Simulation summary

- MnPt2Ag [P4/mmm], neutral Pt-on-Ag antisite, 32-atom cell: r2SCAN mean outward shift of the defect site's first shell of neighbours -0.019 Å, largest shift of a host atom 0.033 Å
- MAX-phase V2GaC (10-10) surface, 7.5 Å thick: HISS density of states within about 0.2 eV of the Fermi level 0.397 states/eV per atom
- WB [C2/c, #15], substitutional Pt on the W site (PtW), 1 out of 14: rev-vdW-DF2 (remark: doubtful: it includes the strain energy of another functional's geometry) substitution energy 1.91 eV
- CaV2O6 [C2/m, #12], substitutional In on the vanadium site (In(V)), 1 out of 6: PBEsol lattice constant a 10.66 Å, lattice constant b 3.659 Å, lattice constant c 7.194 Å, mean distance from the doped site to its 5 nearest neighbours 2.093 Å, change in volume per atom 1.525 %